Simulation summary

compound, symmetry, theory, shear modulus of elasticity [GPa], E-modulus [GPa], Poisson's ratio ν, ρ [g/cm3], bulk modulus B [GPa], universal anisotropy factor AU
Ag2ScZn2, Cm, r²SCAN, 29.6, 80.6, 0.36, 7.79, 96.9, 4.6